Simulation summary

When the recoil ejection of Br from the surface of pristine Si(100) in the p(2×2) buckled-dimer reconstruction after an uptake of 1.7 HBr nm⁻² (primary knock-on atom Br in the topmost position, 1 Br–Si bond to the slab, directed along the normal toward vacuum, 1.18 nm² cell, 0 K) is calculated with HSE06 on r2SCAN geometries (remark: the same calculation in r2SCAN missed its lab check on differences between elements' cohesive energies), the single-point removal energy of neutral Br with no geometry optimization is 3.60 eV.